When Ba2WO2N2 (space group P21/c) is calculated with r2SCAN, the ρ is 6.48 g/cm3, the ΔE vs. competing phases is -39 meV per atom and the atomization energy per atom is 5.88 eV per atom. When LiMgCd2InS5 (space group Pm, #6) is calculated with r2SCAN+rVV10, the ρ is 3.74 g/cm3, the ΔE vs. competing phases is 100 meV per atom and the atomization energy per atom is 3.42 eV per atom. We ran r2SCAN+rVV10 on CaSc2HfTe6 (calcium scandium hafnium telluride) (space group C2/m, #12) and found that its ρ is 5.67 g/cm3, its ΔE vs. competing phases is 39 meV per atom and its atomization energy per atom is 4.60 eV per atom. We ran r2SCAN on intermetallic Cu2Zn3Ga2 (space group Ibam, #72) and found that its ρ is 7.81 g/cm3, its ΔE vs. competing phases is 88 meV per atom, its atomization energy per atom is 2.56 eV per atom and its density of states at the Fermi level is 0.22 per eV per atom. We ran r2SCAN on θ-dinickel silicide and found that its ρ is 7.57 g/cm3, its ΔE vs. competing phases is 50 meV per atom, its atomization energy per atom is 5.12 eV per atom and its density of states at the Fermi level is 0.56 per eV per atom. In experiments on Ni2Si (P63/mmc), the density is 7.88 g/cm³ (θ, hexagonal, X-ray). When MoZn4In8Sn3Sb15O (space group Pm, #6) is calculated with r2SCAN+rVV10, the ρ is 5.80 g/cm3, the ΔE vs. competing phases is 135 meV per atom, the atomization energy per atom is 2.89 eV per atom and the density of states at the Fermi level is 0.08 per eV per atom. When Ni2Th7O12 (nickel thorium oxide) (space group P-3m1, #164) is calculated with r2SCANh, the ρ is 10.10 g/cm3 and the ΔE vs. competing phases is 40 meV per atom. When BaGeB2O6 (space group I4/m, #87) is calculated with r2SCAN+rVV10, the ρ is 4.84 g/cm3, the ΔE vs. competing phases is 89 meV per atom and the atomization energy per atom is 6.12 eV per atom. When PdCu3In2 (space group P-3m1) is calculated with r2SCAN, the ρ is 9.61 g/cm3, the ΔE vs. competing phases is 100 meV per atom, the atomization energy per atom is 3.57 eV per atom and the density of states at the Fermi level is 0.24 per eV per atom. We ran r2SCAN+rVV10 on Mg12As3N5 (space group Ia-3d, #230) and found that its ρ is 3.03 g/cm3, its ΔE vs. competing phases is 124 meV per atom and its atomization energy per atom is 3.55 eV per atom. When RbSc15O4 (space group P-6m2) is calculated with r2SCAN, the ρ is 3.43 g/cm3, the atomization energy per atom is 4.84 eV per atom and the density of states at the Fermi level is 0.513 per eV per atom. When intermetallic Au5Zn (space group R32, #155) is calculated with r2SCAN, the ρ is 17.09 g/cm3, the ΔE vs. competing phases is 29 meV per atom, the atomization energy per atom is 3.17 eV per atom and the density of states at the Fermi level is 0.28 per eV per atom. When chalcopyrite In0.5Al0.5As is calculated with r2SCAN, the ρ is 4.76 g/cm3, the ΔE vs. competing phases is 2 meV per atom and the atomization energy per atom is 3.44 eV per atom. We ran r2SCAN on TiRe4Si5 (titanium rhenium silicide) (space group Cmmm, #65) and found that its ρ is 11.65 g/cm3, its ΔE vs. competing phases is -19 meV per atom and its atomization energy per atom is 6.36 eV per atom. When Ag12Cd6Sn4MoSiTe12Se12 (space group C2, #5) is calculated with r2SCAN+rVV10, the ρ is 5.88 g/cm3, the ΔE vs. competing phases is 104 meV per atom and the atomization energy per atom is 3.04 eV per atom. We ran r2SCAN on MnFe3SiTe2Cl2 (space group P3m1, #156) and found that its ρ is 4.83 g/cm3, its ΔE vs. competing phases is 50 meV per atom and its density of states at the Fermi level is 0.26 per eV per atom.